LAK on r2SCAN geometries gives an In atom (bonded to 6 O; 3.68 Å from the defect) at an O vacancy holding one H (charge -1; as H on metal; the missing O was bonded to 1 In, 1 Ga and 2 Zn; nearest metals Zn at 1.7 Å, Zn at 1.8 Å, Ga at 1.8 Å, In at 2.6 Å and Zn at 3.3 Å) in a-InGaZnO4 model prepared by cooling at 270 K/ps (remark: such values missed their lab check, which had only other elements; a learned potential made the glass; it may ionize in a larger cell; metals trap two of the electrons, and in HSE06 such forms are almost never as stable as charge +1) a C_Q (e²qQ/h) of ¹¹⁵In of -123 MHz.